Relaxed structures from a DFT study of interstitial Fe at the Frank partial of vacancy type in Si (Fd-3m)

They can include metastable forms and reference structures, such as a clean host or a free molecule. Learned potentials proposed many of the starting structures, and made any amorphous part.

The defect in the dipole's cell (FeSi616, net moment 2 μB), relaxed in r2SCAN:
617
Lattice="21.269 -20.057 -2.2998 19.0102 20.057 1.6686 0 0 15.3992" pbc="T T T"
Si 31.862 -7.057 -0.55
Si 34.04 -6.056 -0.584
Si 34.052 -3.663 -0.605
Si 29.56 -3.164 -0.599
Si 36.283 -2.792 -0.615
Si 22.994 -13.384 -0.36
Si 23.026 -11.032 -0.365
Si 29.714 -10.597 -0.445
Si 25.254 -10.161 -0.393
Si 25.286 -7.803 -0.394
Si 20.736 -7.3 -0.356
Si 27.474 -6.806 -0.433
Si 20.73 -4.994 -0.352
Si 27.496 -4.434 -0.415
Si 22.93 -4.219 -0.359
Si 18.604 -1.136 -0.369
Si 18.434 -17.279 -0.334
Si 20.708 -16.524 -0.344
Si 20.738 -14.173 -0.339
Si 16.172 -13.33 -0.299
Si 16.194 -10.966 -0.293
Si 18.477 -10.345 -0.328
Si 18.496 -8.025 -0.336
Si 14.02 -6.881 -0.294
Si 14.038 -4.547 -0.33
Si 16.344 -4.169 -0.345
Si 22.768 -1.94 -0.289
Si 11.759 -9.713 -0.194
Si 11.73 -7.325 -0.164
Si 24.889 -1.143 -0.199
Si 7.36 -6.05 -0.084
Si 24.713 1.113 -0.135
Si 26.933 1.516 -0.103
Si 7.394 -3.632 -0.043
Si 9.664 -2.885 -0.048
Si 2.821 -0.379 0.044
Si 7.315 0.44 0.131
Si 9.55 -0.348 0.241
Fe 29.167 1.304 0.227
Si 33.022 -0.465 1.215
Si 30.726 -3.892 1.339
Si 32.924 -2.895 1.326
Si 13.184 -1.369 1.274
Si 39.705 -0.379 1.307
Si 30.758 0.129 1.266
Si 37.457 0.394 1.287
Si 30.721 -6.323 1.375
Si 15.462 -1.139 1.431
Si 30.524 2.961 1.411
Si 32.833 3.631 1.363
Si 32.905 6.057 1.411
Si 26.369 -13.255 1.538
Si 26.396 -10.879 1.526
Si 28.578 -9.881 1.486
Si 28.613 -7.492 1.481
Si 24.133 -7.125 1.539
Si 26.333 -3.821 1.533
Si 15.433 1.126 1.528
Si 28.547 7.365 1.492
Si 28.519 9.751 1.517
Si 21.86 -17.286 1.578
Si 24.119 -16.487 1.57
Si 17.314 -14.127 1.615
Si 24.14 -14.125 1.562
Si 19.592 -13.423 1.59
Si 19.623 -11.082 1.591
Si 21.878 -10.311 1.565
Si 15.111 -10.092 1.639
Si 21.904 -7.976 1.563
Si 15.11 -7.749 1.626
Si 17.399 -7.24 1.592
Si 17.422 -4.943 1.581
Si 24.142 -4.792 1.554
Si 19.64 -4.225 1.575
Si 12.968 -3.655 1.593
Si 19.618 -1.919 1.566
Si 21.761 -1.147 1.626
Si 17.54 1.949 1.602
Si 23.942 4.199 1.649
Si 26.242 4.589 1.641
Si 26.257 6.92 1.609
Si 21.799 10.362 1.648
Si 24.08 10.986 1.613
Si 24.095 13.347 1.624
Si 12.838 -10.643 1.712
Si 26.218 -1.502 1.679
Si 21.691 1.154 1.68
Si 17.357 4.227 1.676
Si 12.774 4.42 1.738
Si 19.555 5.007 1.665
Si 19.546 7.314 1.673
Si 14.991 7.805 1.713
Si 21.783 8.043 1.651
Si 15.024 10.165 1.716
Si 17.251 11.042 1.686
Si 17.282 13.395 1.685
Si 19.537 14.188 1.663
Si 19.566 16.538 1.671
Si 21.839 17.294 1.662
Si 8.414 -6.993 1.824
Si 10.659 -6.368 1.787
Si 10.664 -3.949 1.835
Si 23.83 1.931 1.798
Si 12.801 6.797 1.754
Si 10.566 10.596 1.77
Si 3.978 -3.548 1.911
Si 6.249 -2.8 1.899
Si 27.925 0.197 1.947
Si 3.994 2.803 1.945
Si 10.692 3.145 1.933
Si 6.23 3.662 1.935
Si 6.24 6.056 1.91
Si 8.419 7.056 1.878
Si 6.197 -0.387 2.03
Si 3.96 0.41 1.981
Si 10.568 0.679 2.223
Si 29.733 -0.834 3.129
Si 12.608 -0.121 3.141
Si 36.287 -2.793 3.236
Si 36.332 -0.398 3.207
Si 34.099 0.394 3.171
Si 31.862 -7.057 3.301
Si 34.042 -6.06 3.271
Si 34.057 -3.669 3.253
Si 29.596 -3.243 3.305
Si 34.012 2.811 3.268
Si 36.287 3.565 3.261
Si 29.714 -10.597 3.405
Si 27.472 -6.812 3.421
Si 27.495 -4.445 3.441
Si 16.459 -1.901 3.377
Si 14.223 1.582 3.448
Si 29.606 4.031 3.366
Si 29.617 6.43 3.406
Si 31.867 7.027 3.351
Si 18.433 -17.278 3.512
Si 20.707 -16.524 3.504
Si 20.738 -14.174 3.51
Si 22.994 -13.385 3.49
Si 16.183 -13.323 3.549
Si 23.025 -11.033 3.485
Si 18.482 -10.339 3.521
Si 25.253 -10.164 3.457
Si 18.502 -8.02 3.513
Si 25.285 -7.807 3.458
Si 20.742 -7.292 3.492
Si 20.738 -4.984 3.495
Si 14.038 -4.547 3.52
Si 16.344 -4.17 3.505
Si 22.941 -4.206 3.484
Si 22.815 -1.922 3.534
Si 18.602 -1.137 3.479
Si 18.542 1.163 3.532
Si 25.171 7.784 3.54
Si 25.17 10.126 3.53
Si 27.444 10.677 3.462
Si 16.2 -10.959 3.556
Si 14.021 -6.881 3.556
Si 24.94 -1.106 3.582
Si 20.681 1.938 3.595
Si 27.313 3.688 3.566
Si 13.973 3.867 3.638
Si 20.65 4.244 3.585
Si 16.161 4.819 3.611
Si 22.866 4.966 3.578
Si 16.158 7.146 3.63
Si 22.885 7.264 3.572
Si 18.383 7.996 3.603
Si 18.402 10.329 3.605
Si 13.883 10.883 3.647
Si 20.655 11.101 3.578
Si 13.911 13.259 3.639
Si 20.683 13.44 3.582
Si 16.137 14.135 3.613
Si 22.959 14.146 3.557
Si 16.159 16.499 3.608
Si 18.416 17.301 3.599
Si 11.76 -9.713 3.655
Si 11.731 -7.325 3.686
Si 24.897 1.157 3.7
Si 11.666 7.492 3.691
Si 11.703 9.881 3.689
Si 7.359 -6.05 3.766
Si 7.394 -3.632 3.807
Si 9.664 -2.885 3.802
Si 27.187 1.381 3.821
Si 9.559 6.323 3.802
Si 2.821 -0.378 3.893
Si 0.574 0.394 3.871
Si 7.365 2.877 3.864
Si 9.547 3.893 3.851
Si 7.314 0.441 3.98
Si 9.549 -0.348 4.091
Si 30.769 0.337 4.983
Si 13.183 -1.369 5.123
Si 32.994 -0.442 5.073
Si 37.466 0.394 5.141
Si 30.733 -6.352 5.246
Si 30.757 -3.939 5.217
Si 32.922 -2.882 5.174
Si 39.711 -0.379 5.16
Si 30.612 2.905 5.221
Si 32.883 3.649 5.217
Si 28.577 -9.884 5.339
Si 28.614 -7.497 5.335
Si 15.461 -1.138 5.28
Si 32.918 6.072 5.258
Si 28.548 7.373 5.347
Si 21.859 -17.286 5.428
Si 24.118 -16.487 5.42
Si 24.14 -14.125 5.412
Si 19.595 -13.422 5.44
Si 26.369 -13.256 5.389
Si 19.623 -11.083 5.441
Si 26.396 -10.88 5.377
Si 21.877 -10.314 5.415
Si 21.899 -7.981 5.413
Si 17.4 -7.24 5.441
Si 24.125 -7.134 5.39
Si 17.423 -4.942 5.429
Si 24.125 -4.806 5.404
Si 19.643 -4.224 5.422
Si 26.313 -3.856 5.386
Si 12.968 -3.655 5.443
Si 19.636 -1.918 5.403
Si 15.43 1.127 5.378
Si 28.519 9.755 5.374
Si 17.318 -14.125 5.466
Si 15.11 -10.095 5.489
Si 15.11 -7.75 5.475
Si 26.093 -1.562 5.546
Si 21.784 -1.148 5.453
Si 21.724 1.152 5.512
Si 17.537 1.949 5.451
Si 17.357 4.228 5.525
Si 23.945 4.188 5.5
Si 26.244 4.578 5.483
Si 19.555 5.008 5.513
Si 26.262 6.912 5.456
Si 19.545 7.314 5.522
Si 21.783 8.043 5.5
Si 21.799 10.362 5.497
Si 17.25 11.043 5.535
Si 24.079 10.987 5.462
Si 24.094 13.348 5.473
Si 17.281 13.395 5.534
Si 19.536 14.189 5.512
Si 19.566 16.539 5.52
Si 21.838 17.296 5.511
Si 12.836 -10.646 5.561
Si 10.659 -6.367 5.636
Si 23.871 1.914 5.601
Si 12.773 4.42 5.587
Si 12.8 6.797 5.603
Si 14.99 7.806 5.563
Si 15.023 10.165 5.566
Si 10.566 10.596 5.621
Si 8.414 -6.991 5.676
Si 10.664 -3.949 5.685
Si 6.249 -2.799 5.749
Si 8.418 7.055 5.729
Si 3.978 -3.546 5.76
Si 27.709 0.146 5.84
Si 3.96 0.41 5.831
Si 3.994 2.803 5.795
Si 10.692 3.145 5.782
Si 6.23 3.662 5.786
Si 6.24 6.056 5.761
Si 6.197 -0.386 5.88
Si 10.568 0.679 6.072
Si 29.718 -0.673 6.826
Si 12.607 -0.122 6.99
Si 34.102 0.4 7.013
Si 34.043 -6.055 7.121
Si 34.057 -3.66 7.101
Si 29.594 -3.146 7.105
Si 36.288 -2.792 7.087
Si 36.333 -0.397 7.057
Si 34.029 2.816 7.126
Si 36.298 3.568 7.115
Si 31.872 -7.073 7.164
Si 16.467 -1.9 7.221
Si 29.62 3.974 7.188
Si 29.622 6.396 7.237
Si 31.867 7.021 7.199
Si 22.996 -13.382 7.34
Si 23.027 -11.03 7.336
Si 29.715 -10.599 7.258
Si 25.256 -10.158 7.307
Si 25.29 -7.798 7.307
Si 20.737 -7.297 7.342
Si 27.48 -6.795 7.27
Si 20.73 -4.99 7.346
Si 27.511 -4.418 7.285
Si 22.93 -4.213 7.337
Si 18.613 -1.137 7.318
Si 14.22 1.582 7.297
Si 27.444 10.68 7.314
Si 18.437 -17.278 7.366
Si 20.71 -16.523 7.357
Si 20.74 -14.172 7.361
Si 16.183 -13.323 7.399
Si 16.198 -10.961 7.406
Si 18.48 -10.341 7.371
Si 18.498 -8.022 7.363
Si 14.021 -6.881 7.405
Si 14.039 -4.547 7.369
Si 16.345 -4.169 7.353
Si 22.764 -1.933 7.397
Si 18.554 1.163 7.371
Si 20.697 1.936 7.425
Si 27.315 3.681 7.406
Si 20.649 4.242 7.432
Si 22.864 4.964 7.423
Si 22.885 7.262 7.419
Si 25.172 7.781 7.383
Si 25.17 10.125 7.377
Si 20.654 11.102 7.426
Si 20.682 13.441 7.432
Si 22.958 14.149 7.405
Si 18.418 17.301 7.45
Si 11.76 -9.714 7.504
Si 11.731 -7.326 7.535
Si 24.872 -1.112 7.463
Si 13.972 3.867 7.487
Si 16.16 4.819 7.46
Si 16.157 7.146 7.479
Si 11.666 7.491 7.542
Si 18.382 7.997 7.451
Si 11.703 9.88 7.54
Si 18.402 10.329 7.454
Si 13.883 10.881 7.499
Si 13.913 13.256 7.492
Si 16.138 14.134 7.464
Si 16.161 16.498 7.46
Si 7.359 -6.046 7.615
Si 24.84 1.154 7.561
Si 7.394 -3.63 7.657
Si 9.664 -2.884 7.652
Si 2.822 -0.378 7.745
Si 0.576 0.394 7.724
Si 27.118 1.388 7.708
Si 7.366 2.877 7.714
Si 9.548 3.892 7.701
Si 9.559 6.323 7.652
Si 7.314 0.441 7.831
Si 9.55 -0.347 7.941
Si 30.737 0.361 8.791
Si 32.971 -0.429 8.903
Si 30.737 -3.889 9.036
Si 32.916 -2.868 9.018
Si 13.19 -1.369 8.972
Si 39.709 -0.379 9.011
Si 37.463 0.394 8.992
Si 30.723 -6.322 9.079
Si 15.47 -1.138 9.127
Si 30.615 2.905 9.074
Si 32.884 3.652 9.067
Si 32.919 6.073 9.108
Si 26.369 -13.254 9.238
Si 26.397 -10.877 9.227
Si 28.577 -9.878 9.188
Si 28.615 -7.488 9.183
Si 24.124 -7.135 9.239
Si 26.313 -3.856 9.231
Si 15.434 1.127 9.222
Si 28.552 7.354 9.186
Si 28.522 9.743 9.217
Si 21.86 -17.286 9.28
Si 24.118 -16.487 9.271
Si 17.315 -14.126 9.316
Si 24.14 -14.124 9.262
Si 19.593 -13.423 9.291
Si 19.622 -11.084 9.291
Si 21.876 -10.314 9.265
Si 15.108 -10.096 9.339
Si 21.897 -7.982 9.263
Si 15.108 -7.751 9.325
Si 17.397 -7.242 9.291
Si 17.419 -4.944 9.28
Si 24.124 -4.807 9.253
Si 19.637 -4.226 9.274
Si 12.97 -3.655 9.293
Si 19.612 -1.92 9.26
Si 21.754 -1.147 9.316
Si 17.542 1.948 9.291
Si 23.94 4.192 9.348
Si 26.242 4.581 9.321
Si 26.261 6.915 9.3
Si 21.781 8.043 9.345
Si 21.798 10.362 9.345
Si 24.076 10.994 9.305
Si 24.093 13.352 9.32
Si 12.835 -10.646 9.411
Si 26.073 -1.567 9.398
Si 21.695 1.153 9.365
Si 17.356 4.226 9.373
Si 12.774 4.42 9.437
Si 19.553 5.007 9.359
Si 19.544 7.314 9.369
Si 14.991 7.804 9.413
Si 15.024 10.163 9.418
Si 17.251 11.042 9.386
Si 17.282 13.394 9.385
Si 19.537 14.188 9.363
Si 19.566 16.539 9.371
Si 21.839 17.295 9.362
Si 8.415 -6.991 9.521
Si 10.66 -6.367 9.485
Si 10.665 -3.948 9.534
Si 23.834 1.921 9.46
Si 12.801 6.797 9.454
Si 10.571 10.586 9.479
Si 3.979 -3.548 9.611
Si 6.249 -2.799 9.599
Si 3.993 2.803 9.645
Si 10.693 3.144 9.632
Si 6.229 3.662 9.636
Si 6.239 6.056 9.611
Si 8.419 7.054 9.58
Si 6.198 -0.386 9.73
Si 27.69 0.137 9.688
Si 3.961 0.41 9.682
Si 10.571 0.678 9.922
Si 29.714 -0.667 10.647
Si 12.612 -0.121 10.838
Si 34.049 -3.654 10.947
Si 36.283 -2.79 10.935
Si 36.317 -0.396 10.902
Si 34.079 0.4 10.856
Si 31.863 -7.055 11.002
Si 34.039 -6.05 10.967
Si 29.59 -3.138 10.951
Si 34.023 2.816 10.978
Si 36.295 3.567 10.966
Si 29.615 3.973 11.041
Si 31.866 7.021 11.049
Si 29.715 -10.597 11.105
Si 27.48 -6.79 11.119
Si 27.509 -4.411 11.133
Si 16.461 -1.901 11.076
Si 14.229 1.582 11.145
Si 29.622 6.396 11.089
Si 18.432 -17.278 11.218
Si 20.707 -16.523 11.207
Si 20.738 -14.173 11.211
Si 22.995 -13.382 11.19
Si 16.18 -13.326 11.25
Si 23.027 -11.03 11.185
Si 18.478 -10.343 11.221
Si 25.256 -10.157 11.157
Si 18.496 -8.024 11.213
Si 25.29 -7.797 11.156
Si 20.736 -7.298 11.192
Si 20.729 -4.991 11.196
Si 14.038 -4.547 11.219
Si 16.344 -4.17 11.204
Si 22.929 -4.213 11.187
Si 22.753 -1.934 11.249
Si 18.605 -1.137 11.18
Si 18.536 1.162 11.224
Si 27.307 3.697 11.244
Si 25.163 7.801 11.218
Si 25.166 10.138 11.219
Si 27.443 10.68 11.156
Si 16.196 -10.963 11.256
Si 14.02 -6.881 11.256
Si 24.86 -1.11 11.316
Si 20.673 1.939 11.277
Si 13.974 3.866 11.337
Si 20.643 4.245 11.28
Si 16.162 4.817 11.31
Si 22.857 4.968 11.269
Si 16.159 7.144 11.329
Si 22.881 7.267 11.267
Si 18.384 7.995 11.301
Si 18.403 10.328 11.305
Si 13.884 10.882 11.349
Si 20.655 11.101 11.276
Si 13.913 13.259 11.342
Si 20.683 13.44 11.282
Si 16.139 14.135 11.315
Si 22.959 14.146 11.256
Si 16.161 16.499 11.311
Si 18.417 17.301 11.3
Si 11.76 -9.712 11.353
Si 11.731 -7.325 11.385
Si 24.822 1.155 11.405
Si 11.668 7.487 11.395
Si 11.707 9.874 11.394
Si 7.36 -6.049 11.464
Si 7.394 -3.632 11.506
Si 9.664 -2.885 11.502
Si 27.097 1.407 11.531
Si 9.56 6.321 11.503
Si 2.823 -0.379 11.596
Si 0.576 0.394 11.574
Si 7.366 2.876 11.564
Si 9.548 3.891 11.551
Si 7.315 0.44 11.68
Si 9.551 -0.348 11.79
Si 30.72 0.337 12.641
Si 13.185 -1.368 12.823
Si 32.962 -0.436 12.755
Si 37.456 0.394 12.838
Si 30.722 -6.32 12.927
Si 30.731 -3.889 12.885
Si 32.912 -2.873 12.871
Si 39.704 -0.379 12.858
Si 30.604 2.9 12.934
Si 32.877 3.648 12.921
Si 28.578 -9.879 13.035
Si 28.615 -7.49 13.03
Si 15.463 -1.138 12.98
Si 32.914 6.07 12.959
Si 28.544 7.371 13.027
Si 21.86 -17.286 13.128
Si 24.119 -16.487 13.12
Si 24.14 -14.124 13.112
Si 19.591 -13.424 13.141
Si 26.369 -13.254 13.087
Si 19.621 -11.084 13.141
Si 26.397 -10.878 13.076
Si 21.876 -10.314 13.114
Si 21.898 -7.98 13.112
Si 17.397 -7.243 13.141
Si 24.126 -7.131 13.088
Si 17.42 -4.945 13.13
Si 24.126 -4.8 13.103
Si 19.639 -4.226 13.125
Si 26.316 -3.842 13.081
Si 12.969 -3.655 13.143
Si 19.62 -1.92 13.116
Si 15.433 1.127 13.077
Si 26.22 4.634 13.132
Si 26.248 6.952 13.133
Si 28.52 9.755 13.063
Si 17.312 -14.127 13.168
Si 15.106 -10.097 13.189
Si 15.107 -7.752 13.175
Si 21.764 -1.147 13.178
Si 21.677 1.154 13.212
Si 17.541 1.949 13.15
Si 17.356 4.227 13.225
Si 23.93 4.201 13.196
Si 19.554 5.007 13.212
Si 19.545 7.314 13.221
Si 21.782 8.044 13.198
Si 21.799 10.362 13.196
Si 17.252 11.042 13.236
Si 24.079 10.987 13.16
Si 24.095 13.347 13.172
Si 17.283 13.394 13.235
Si 19.538 14.188 13.213
Si 19.567 16.538 13.221
Si 21.839 17.294 13.212
Si 12.832 -10.648 13.262
Si 10.659 -6.368 13.336
Si 26.06 -1.549 13.255
Si 23.812 1.929 13.298
Si 12.775 4.417 13.288
Si 12.803 6.793 13.305
Si 14.992 7.803 13.263
Si 15.026 10.163 13.267
Si 10.566 10.597 13.321
Si 8.414 -6.992 13.373
Si 10.664 -3.949 13.385
Si 6.25 -2.8 13.449
Si 8.419 7.055 13.428
Si 3.979 -3.549 13.461
Si 27.665 0.187 13.501
Si 3.962 0.409 13.531
Si 3.995 2.803 13.495
Si 10.693 3.144 13.482
Si 6.23 3.662 13.485
Si 6.24 6.056 13.46
Si 6.199 -0.387 13.58
Si 10.569 0.678 13.773
Si 29.652 -0.717 14.46
Si 12.609 -0.121 14.69
Si 34.078 0.402 14.698
Si 36.316 -0.396 14.75
Si 34.012 2.814 14.832
Si 36.287 3.565 14.819
Si 16.46 -1.9 14.926
Si 29.594 4.002 14.882
Si 29.609 6.423 14.931
Si 31.862 7.018 14.901
Si 14.224 1.581 14.998
Si 27.444 10.678 15.009
Si 18.545 1.164 15.08
Si 20.686 1.939 15.14
Si 27.261 3.776 15.058
Si 20.646 4.245 15.134
Si 22.86 4.97 15.125
Si 22.883 7.268 15.12
Si 25.17 7.784 15.085
Si 25.17 10.127 15.078
Si 20.656 11.101 15.127
Si 20.684 13.439 15.132
Si 22.96 14.145 15.107
Si 18.416 17.301 15.149
Si 13.974 3.866 15.188
Si 16.162 4.818 15.161
Si 16.159 7.145 15.18
Si 11.667 7.491 15.241
Si 18.384 7.996 15.152
Si 11.704 9.88 15.239
Si 18.403 10.328 15.155
Si 13.883 10.883 15.196
Si 13.911 13.259 15.187
Si 16.137 14.136 15.163
Si 16.158 16.499 15.158
Si 0.574 0.394 15.421
Si 7.366 2.876 15.413
Si 9.548 3.892 15.4
Si 9.56 6.322 15.351
